{"compound": "In1 Mg1 Y1", "space_group": "P-62m, hexagonal", "system": "r2SCAN-optimized geometry", "method": "HSE06 + Boltzmann transport with a constant mean free path", "remark": "the same calculation in r2SCAN missed its lab check; the mean Hall coefficient's sign depends on the scattering that is assumed; so anisotropic that a polycrystal's value can lie far from the mean", "ordinary Hall coefficient for B ∥ a and ωcτ ≪ 1 at 295 K (RH < 0 for electrons) [×10⁻¹⁰ m³/C]": -41.3, "low-field ordinary Hall coeff. (295 K, B ∥ c, n-type negative) [×10⁻¹⁰ m³/C]": 48.6, "ordinary ⟨RH⟩ (295 K, B → 0, orientation average) [×10⁻¹⁰ m³/C]": -11.3}
{"compound": "Hg2 Sr1", "space_group": "P6/mmm, hexagonal", "system": "r2SCAN-optimized geometry", "method": "r2SCAN + spin-orbit coupling + Boltzmann transport with a constant mean free path", "remark": "the same calculation in r2SCAN missed its lab check; the lattice has imaginary phonons at 295 K in one or more functionals; a component's sign depends on the scattering that is assumed", "ordinary Hall coefficient for B ∥ a and ωcτ ≪ 1 at 295 K (RH < 0 for electrons) [×10⁻¹⁰ m³/C]": -0.089, "low-field ordinary Hall coeff. (295 K, B ∥ c, n-type negative) [×10⁻¹⁰ m³/C]": 9.24, "ordinary ⟨RH⟩ (295 K, B → 0, orientation average) [×10⁻¹⁰ m³/C]": 3.02}